Calculated properties

Q: What does PBEsol give for Pb4Ti2ZrSnO12 (No. 42)?
A: The V/N is 13.3 Å^3/atom.

Q: What does HSE06 give for a (100) slab of TiW2NbO8 (No. 65) (10.1 Å slab) (remark: doubtful: it includes the strain energy of another functional's geometry)?
A: The surface energy γ is 1.06 J m⁻².